Simulation summary

ScLaB2O6 [R-3, no. 148], Y incorporated on the La sublattice (Y_{La}), sublattice concentration 1/4; PBEsol (remark: doubtful: it includes the strain energy of another functional's geometry); substitutional energy -0.17 eV
chalcopyrite ZnGeP2 [I-42d], Be substituting for Ge, 1 in 10; PBEsol; substitutional energy 0.96 eV
PtRu [P4/nmm, no. 129], Al incorporated on the Pt sublattice (Al_{Pt}), sublattice concentration 1/16; PBEsol; substitutional energy -1.61 eV
Co4Rh2Ir [C2/m, no. 12], Ag incorporated on the Rh sublattice (Ag_{Rh}), sublattice concentration 1/10; MACE-MPA-0 (machine-learned potential); substitutional energy 1.19 eV
GaNi7As2 [I4/mmm, no. 139], Si incorporated on the As sublattice (Si_{As}), sublattice concentration 1/10; SG4 (remark: doubtful: it includes the strain energy of another functional's geometry); substitutional energy -0.57 eV
Sn2PtLa [P2_1/m, no. 11], Zr incorporated on the La sublattice (Zr_{La}) (15-fold site), sublattice concentration 1/8; r2SCAN; substitutional energy 1.77 eV
AlIn5N5As [P3m1, no. 156], Si incorporated on the Al sublattice (Si_{Al}), sublattice concentration 1/4; PBEsol (remark: doubtful); substitutional energy 1.22 eV
In2PSb [Pm, no. 6], Al incorporated on the In sublattice (Al_{In}) (site 4 of 6), sublattice concentration 1/12; rev-vdW-DF2; substitutional energy -0.60 eV
HgZn2SSe2 [P3m1], Li substituting for Hg, 1 in 4; MACE-MPA-0 (machine-learned potential); substitutional energy -1.81 eV
CuLaMgP2 [P3m1, no. 156], Sb incorporated on the Mg sublattice (Sb_{Mg}), sublattice concentration 1/6; PBEsol+D3 (remark: doubtful: it includes the strain energy of another functional's geometry); substitutional energy 3.03 eV
Ni4Pd4Pt [I4/mmm, no. 139], Fe incorporated on the Ni sublattice (Fe_{Ni}), sublattice concentration 1/12; r2SCAN; substitutional energy -0.76 eV
Ni2Pt2GeSi [P4mm, no. 99], Pd incorporated on the Ni sublattice (Pd_{Ni}), sublattice concentration 1/8; PBEsol; substitutional energy 0.24 eV
Pd2B [Pnnm, no. 58], Ga incorporated on the B sublattice (Ga_{B}), sublattice concentration 1/8; optB88-vdW (remark: doubtful: it includes the strain energy of another functional's geometry); substitutional energy 0.42 eV
Sn8IrCa2 [P4/mmm, no. 123], Y incorporated on the Ca sublattice (Y_{Ca}), sublattice concentration 1/8; HSE06; substitutional energy -0.34 eV
SnC [R-3m], Li substituting for Sn, 1 in 14; TPSS (remark: doubtful: it includes the strain energy of another functional's geometry); substitutional energy -0.97 eV
Ca2Au3InGa4 [P-4m2], Tl substituting for In, 1 in 4; MACE-MPA-0 (machine-learned potential); substitutional energy 0.54 eV
HP2-SiS2 [P21/c], Ir substituting for Si (site 1 of 3), 1 in 12; PBEsol; substitutional energy 3.16 eV
CaBa7 [Fm-3m, no. 225], La incorporated on the Ca sublattice (La_{Ca}), sublattice concentration 1/4; r2SCAN; substitutional energy 0.71 eV
Cr3GeC [Cmcm, no. 63], Si incorporated on the Ge sublattice (Si_{Ge}), sublattice concentration 1/6; r2SCAN (remark: doubtful); substitutional energy -0.45 eV
Al6As5Sb [Pmm2, no. 25], Si incorporated on the Al sublattice (Si_{Al}) (site 1 of 4), sublattice concentration 1/12; r2SCAN+rVV10 (remark: doubtful); substitutional energy 1.99 eV
Rh6CaAs4 [P-6m2, no. 187], Sn incorporated on the As sublattice (Sn_{As}) (9-fold site), sublattice concentration 1/12; r2SCAN+SOC (remark: doubtful: it includes the strain energy of another functional's geometry); substitutional energy 0.54 eV
CaHfGeO5 [C2/c], N substituting for O (site 1 of 3), 1 in 20; PBEsol; substitutional energy 5.68 eV
GaNi6Ta [P4/mmm, no. 123], Nb incorporated on the Ta sublattice (Nb_{Ta}), sublattice concentration 1/4; PET-OMat-S (machine-learned potential); substitutional energy 0.39 eV
ε-gallium(II) selenide, Hf incorporated on the Ga sublattice (Hf_{Ga}) (site 1 of 2), sublattice concentration 1/16; optB88-vdW (remark: doubtful: it includes the strain energy of another functional's geometry); substitutional energy 0.72 eV